[DFT-r2SCAN] Pb4S2SeTe (100) surface (C2/m, #12), 21.1 Å film: specific surface energy = 0.4 J m⁻²
[DFT-r2SCAN] rock-salt HfN (001) surface, 11.3 Å film: work function = 2.2 eV; vs observed: HfN (Fm-3m): work function = 3.7 eV
[PET-OMat-S (machine-learned potential)] wurtzite MgSe (P63mc), (11-20) surface, 8.4 Å film: specific surface energy = 0.4 J m⁻²
[HSE03] MgO (Fm-3m), (001) surface, 12.6 Å film: ionization potential (IP) = 6.2 eV; vs observed: MgO (Fm-3m): ionisation energy = 6.7 eV (MIES)
[DFT-PBEsol] orthorhombic TiNiSi (remark: doubtful: it includes the strain energy of another functional's geometry): ΔEf = -0.9 eV/atom
[DFT-PBE] PdPt3GeSi3 (Pm, #6): mean bond length at the Pt site for 10-fold coordination = 2.708 Å, mean bond length at the Pd site for 10-fold coordination = 2.726 Å
[GW (G0W0 from PBEsol)] YScIn2N4 (Pmm2, #25): calculated energy gap = 2.0 eV
[DFT-PBE] GeO2 (P43212): a-axis lattice constant = 5.078 Å, cell parameter along the c axis = 7.313 Å; vs observed: a = 4.99, c = 7.06 Å (α-cristobalite type)